Simulation summary

O vacancy in the vicinity of the a-InGaZn4O7/a-HfO2 interface, distance to interface 1 = 5.5 Å, in a-InGaZn4O7, nearest neighbors 1 × In, 3 × Zn by HSE06 (remark: one site in one model; shallow levels aren't counted; a nearby site is lower; a lower state of another sort isn't counted; a lower structure may be missing) → q(E_F = E_VBM), a-InGaZn4O7 2 e, most stable charge state when E_F lies at the CBM of a-InGaZn4O7 0.00 e
near-interfacial V_O defect with one N atom added, a-Al2O3 on a-InGaZn4O7, depth in a-Al2O3 = 1.9 Å, relative to interface 1 by r²SCAN (remark: one site in one model; shallow levels aren't counted; includes a wider rearrangement of the stack) → q(E_F = E_VBM), a-InGaZn4O7 4 e, most stable charge state when E_F lies at the CBM of a-InGaZn4O7 -1 e